First-principles data

Formula & Symmetry & System & Theory & ΔEf [eV] \\
\hline
In2Al3As4Sb & No. 8 & neutral point defect Sb_i, 30-atom cell, chemical potentials of the pure elements & PBE & 3.3 \\
Mg3Cu2As2Te & P4/mmm & neutral Cu vacancy, 32-atom cell, from the pure elements & PET-OMat-S (machine-learned potential) & -0.2 \\